{"compound": "Mo", "space_group": "Im-3m", "system": "pair of fluorine atoms substituting for molybdenum in off-center positions, supercell of 108 sites, the two F 2.32 Å apart on sites 2.73 Å apart, no host atom adjacent to both, 4 Mo around each", "method": "RPBE on rescaled r2SCAN geometries", "remark": "the same calculation in r2SCAN missed its lab check on indium's pairs in Cu and Ag; may include binding to the vacancy beside F; the interaction reaches far, so further shells and periodic images may matter", "binding energy E_b (positive values indicate an attractive interaction) [eV]": 1.967}
{"compound": "Cu", "space_group": "Fm-3m", "system": "Co-Cl pair (Co on Cu's site and Cl on Cu's site), 108-site supercell, 2.37 Å apart, on lattice sites 2.53 Å apart, sharing 4 host neighbours", "method": "r²SCAN", "remark": "this method missed its lab check on indium's pairs in Cu and Ag; a lower filling of the d orbitals may be missing", "binding energy E_b (positive values indicate an attractive interaction) [eV]": 0.023}
{"compound": "Ru", "space_group": "P63/mmc", "system": "Al-O pair (Al on Ru's site and interstitial O), 96-site supercell, 1.72 Å apart, sharing no host neighbours, O beside 3 Ru", "method": "PBEsol on rescaled r2SCAN geometries", "remark": "not checked against measurements", "binding energy E_b (positive values indicate an attractive interaction) [eV]": 1.206}